First-principles data

Compound & Case & Method & Remark & Result \\
\hline
Rh(211) slab with a SiF adsorbate layer & surface cell area 1.07 nm² & r²SCAN+rVV10//rev-vdW-DF2 & the surface itself rearranges; the slab's lower magnetic state isn't used & average formation energy per adsorbate at a coverage of 12.2 nm⁻², relative to gas-phase HF, SiH$_{4}$ and H$_{2}$ -3.13 eV \\
Cl adatom layer on the (111) face of iridium & surface cell area 1.03 nm² & rev-vdW-DF2 & - & E$_{form}$ per adsorbate (mean, 1.0 nm⁻², Cl$_{2}$(g) reference) -1.80 eV; E$_{form}$ per adsorbate (mean, 1.9 nm⁻², Cl$_{2}$(g) reference) -1.78 eV; E$_{form}$ per adsorbate (mean, 3.9 nm⁻², Cl$_{2}$(g) reference) -1.72 eV; E$_{form}$ per adsorbate (mean, 4.8 nm⁻², Cl$_{2}$(g) reference) -1.71 eV; E$_{form}$ per adsorbate (mean, 6.8 nm⁻², Cl$_{2}$(g) reference) -1.68 eV; E$_{form}$ per adsorbate (mean, 7.8 nm⁻², Cl$_{2}$(g) reference) -1.66 eV \\
P adatom layer on the (0001) face of ruthenium & surface cell area 1.02 nm² & rev-vdW-DF2 & - & E$_{form}$ per adsorbate (mean, 1.0 nm⁻², reference states PH$_{3}$(g), H$_{2}$(g)) -2.26 eV; E$_{form}$ per adsorbate (mean, 3.9 nm⁻², reference states PH$_{3}$(g), H$_{2}$(g)) -2.18 eV; E$_{form}$ per adsorbate (mean, 5.9 nm⁻², reference states PH$_{3}$(g), H$_{2}$(g)) -2.05 eV; E$_{form}$ per adsorbate (mean, 7.9 nm⁻², reference states PH$_{3}$(g), H$_{2}$(g)) -2.01 eV; E$_{form}$ per adsorbate (mean, 9.8 nm⁻², reference states PH$_{3}$(g), H$_{2}$(g)) -1.87 eV; E$_{form}$ per adsorbate (mean, 11.8 nm⁻², reference states PH$_{3}$(g), H$_{2}$(g)) -1.71 eV \\
an adlayer of atomic C on Ni/Si-terminated NiSi(111) & 1.16 nm² cell & optB88-vdW//rev-vdW-DF2 & not checked against measurements & E$_{form}$ per adsorbate (mean, 0.9 nm⁻², reference states CH$_{4}$(g), H$_{2}$(g)) 1.96 eV; E$_{form}$ per adsorbate (mean, 5.2 nm⁻², reference states CH$_{4}$(g), H$_{2}$(g)) 1.93 eV \\
layer of N(CH$_{3}$)$_{2}$ adsorbed on the silicon-terminated (021) face of C49-TiSi$_{2}$ (indexed with a < c < b) & surface cell area 1.36 nm² & RPBE//rev-vdW-DF2 & not checked against measurements; the surface itself rearranges; may be far too high, as forms that rebuild the surface were set aside & average formation energy per adsorbate at a coverage of 6.6 nm⁻², relative to gas-phase CH$_{4}$, NH$_{3}$ and H$_{2}$ 3.40 eV; average formation energy per adsorbate at a coverage of 7.4 nm⁻², relative to gas-phase CH$_{4}$, NH$_{3}$ and H$_{2}$ 3.81 eV \\
an adlayer of atomic F on Mo/Si-terminated tetragonal MoSi2(110) & 1.25 nm² cell & rev-vdW-DF2 & not checked against measurements; at best metastable in rev-vdW-DF2 & E$_{form}$ per adsorbate (mean, 16.8 nm⁻², F$_{2}$(g) reference) -3.17 eV \\
CH$_{3}$C adlayer on Al-terminated Al$_{3}$Ta(110) & surface cell area 1.4 nm² & RPBE//rev-vdW-DF2 & not checked against measurements & E$_{form}$ per adsorbate (mean, 0.7 nm⁻², reference states CH$_{4}$(g), H$_{2}$(g)) 2.71 eV; E$_{form}$ per adsorbate (mean, 2.9 nm⁻², reference states CH$_{4}$(g), H$_{2}$(g)) 2.73 eV; E$_{form}$ per adsorbate (mean, 4.3 nm⁻², reference states CH$_{4}$(g), H$_{2}$(g)) 2.75 eV; E$_{form}$ per adsorbate (mean, 5.7 nm⁻², reference states CH$_{4}$(g), H$_{2}$(g)) 3.01 eV \\
an adlayer of CN on Mo(321) & 1.11 nm² cell & rev-vdW-DF2 & - & average formation energy per adsorbate at a coverage of 9.9 nm⁻², relative to gas-phase CH$_{4}$, NH$_{3}$ and H$_{2}$ 1.04 eV; average formation energy per adsorbate at a coverage of 10.8 nm⁻², relative to gas-phase CH$_{4}$, NH$_{3}$ and H$_{2}$ 1.19 eV \\
Ni(111) slab with a SiH adsorbate layer & surface cell area 0.85 nm² & rev-vdW-DF2 & not checked against measurements; at best metastable in rev-vdW-DF2 & E$_{form}$ per adsorbate (mean, 15.3 nm⁻², reference states SiH$_{4}$(g), H$_{2}$(g)) -0.71 eV \\
I-covered CoSi$_{2}$(111) surface with Si termination (atomic I adlayer) & surface cell area 1.12 nm² & RPBE//rev-vdW-DF2 & not checked against measurements & E$_{form}$ per adsorbate (mean, 6.3 nm⁻², I2(g) reference) -0.68 eV; E$_{form}$ per adsorbate (mean, 7.2 nm⁻², I2(g) reference) -0.58 eV; E$_{form}$ per adsorbate (mean, 8.1 nm⁻², I2(g) reference) -0.52 eV \\
IrSi(011) (axes b < a < c), Si-terminated, with an atomic Cl adlayer & surface cell area 1.57 nm² & optB88-vdW//rev-vdW-DF2 & not checked against measurements; the surface itself rearranges & E$_{form}$ per adsorbate (mean, 11.4 nm⁻², Cl$_{2}$(g) reference) -1.49 eV \\